First-principles data

We ran ωB97M-V/SMD//B3LYP-D4 with 12 explicit outer waters on the aqueous half-reaction [Cu(C4H5NO4)(H2O)3] + e⁻ ⇌ [Cu(C4H5NO4)(H2O)]⁻ + 2 H2O (ligand, in any protonation state: iminodiacetate) (remark: the method's mean absolute error on like measurements is 0.19 V) and found that its E°_red (vs. SHE) is -0.37 V.

When the gas-phase dissociative electron attachment e⁻ + Ru(allyl)Br(CO)3 → Ru(allyl)Br(CO)2⁻ + CO is calculated with PBE0-D3(BJ)//ωB97X-D3(BJ) (remark: not checked against measurements), the reaction threshold energy from thermochemistry at 0 K is -0.44 eV.

When polar orthorhombic (Pca21) HfO2 with Ba on 3.12% of the cation sites and Nb on 6.25% of the cation sites (stress-free, one quasi-random Hf29Nb2BaO64 cell, single domain, axis 1 the long one and 3 along the polarization as counted from fluorite) is calculated with r²SCAN (remark: not checked against measurements), the C11 is 339 GPa, the C22 is 388 GPa, the C33 is 373 GPa, the C23 is 128 GPa, the C13 is 97 GPa and the C12 is 133 GPa.

We ran B3LYP-D4/C-PCM on the fourth transition state in the aqueous cleavage of the Si-N bond of Si(NH2)2F-NHSiH3 (a cluster model of silicon nitride) by acid hydrolysis with H3O⁺ (4 further explicit waters, etchant at 1 mol/L, associative path; at this point: Si-N breaks) and found that its Si-N bond distance (bond to the leaving group) is 3.377 angstrom and its imaginary frequency (absolute value) is 43 cm⁻¹.

We ran HSE on Fe replacing Si (Fe_Si) in β-Si3N4 in P6_3/m (charge -2, spin 2, about Cs symmetry, nucleus: N with 2 Si at 1.64 to 1.65 Å and 1 Fe at 1.95 Å, 1.95 Å from the atom with the most spin, mean of 2 alike) and found that its smallest-magnitude principal value of the ¹⁴N hyperfine tensor is 0.39 MHz, its ¹⁴N A-tensor eigenvalue of intermediate magnitude is 1.42 MHz, its A(¹⁴N) principal value (largest in magnitude) is 2.34 MHz and its part of the ¹⁴N hyperfine constant a_iso due to core-electron spin polarization is -0.53 MHz.

We ran DD-r2SCAN on a missing N atom (v_N) in sinoite (Si2N2O) (net spin 1 μB at charge 0 and 0 μB at charge -1) (remark: the same atoms are lower as another defect; such barriers missed their lab check, and real ones can be far lower) and found that its E_b,n (classical, CC diagram, q = 0 before capture) is 1.06 eV, its non-radiative electron-capture barrier by Marcus theory, starting from charge state 0 is 0.77 eV and its activation barrier for capture of a hole at charge -1, Marcus model is 1.94 eV.

When InGaZnO4 (R3m) with Ge on 11.1% of the Ga sites (1.4×10²¹ cm⁻³) (crystal with Ga and Zn in separate layers, periodic array of neutral dopants, at the undoped r2SCAN lattice, no spin-orbit coupling) is calculated with TASK on r2SCAN geometries (remark: not checked against measurements), the host-core-aligned shift of the valence band maximum (VBM) with doping is -0.066 eV, the valence-band-edge spectral weight after doping is 98 %, the atom-projected weight of Ge at the valence band edge E_V is 0.1 %, the host-core-aligned shift of the conduction band minimum (CBM) with doping is -0.192 eV, the spectral weight retained by the conduction band edge is 98 % and the fraction of the conduction band edge state on germanium is 4.2 %.

We ran r2SCAN+rVV10 on the removal of one surface atom as SiBr2(g) on initially bare Si(100), with buckled dimers (p(2×2)), after adsorbing 3.4 Br per nm² (1.18 nm² cell) (remark: not checked against measurements; an upper bound) and found that its E_removal (easiest site found, any ligands from the surface) is 5.56 eV.

We ran HSE on a F–vacancy defect pair (F_O–v_O) in corundum (Al2O3) (in its lowest form at each charge) (remark: the supercell may bias an open shell's anisotropy; not checked against measurements) and found that its formation energy change ΔE_form of the defect in charge state 0 for a -1.5% hydrostatic change in cell volume is 94 meV, its formation energy change ΔE_form of the defect in charge state 0 for a +1.5% hydrostatic change in cell volume is -103 meV, its change in defect formation energy at -2% biaxial strain in the (001) plane for charge state 0 is -49 meV, its change in defect formation energy at +2% biaxial strain in the (001) plane for charge state 0 is -75 meV, its formation enthalpy change of the defect in charge state 0 with uniaxial loading along [100] to -1% strain, preferred orientation is -48 meV and its formation enthalpy change of the defect in charge state 0 with uniaxial loading along [100] to +1% strain, preferred orientation is -33 meV.

We ran transition-state theory on rev-vdW-DF2//r2SCAN+rVV10 (no better than guessing on published processes) on the initial uptake of Mo(CO)6 after the inhibitor 1,3-dimethylimidazol-2-ylidene (100 Pa; a full layer wherever it stays) on pristine Mo(110) compared with an amorphous Si3N4 surface carrying 4.3 NH2 and 4.3 NH groups per nm² (precursor at 10 Pa) (remark: this method missed its lab check on sticking probabilities; first steps on ideal surfaces, not a film's selectivity; one patch of a glass that a learned potential made; the slab has a lower form; this approach missed its lab check on selectivity; uptake on Mo(110) may be too high) and found that its log10 of the uptake rate ratio of Mo(110) to Si3N4 at 150 °C is -7.5, its log10 of the uptake rate ratio of Mo(110) to Si3N4 at 250 °C is -6.7 and its log10 of the uptake rate ratio of Mo(110) to Si3N4 at 350 °C is -6.2.

When a N–H defect pair (N_S–H_i) in molybdenite (MoS2) in P6_3/mmc (2H polytype, at the measured lattice, charge 0, C3v symmetry, local vibrational mode: the 2nd highest of 5, a bend or wag of H across its bond to N, 2-fold degenerate) is calculated with RPBE, the harmonic wavenumber is 866 cm⁻¹.

We ran LAK on MgRh6P4 in P-6m2 (r2SCAN structure) and found that its specific Sharvin conductance, (0001) plane is 0.297 ×10¹⁵ S/m², its specific Sharvin conductance, (10-10) plane is 0.294 ×10¹⁵ S/m², its specific Sharvin conductance, (11-20) plane is 0.299 ×10¹⁵ S/m² and its specific Sharvin conductance, (10-11) plane is 0.306 ×10¹⁵ S/m².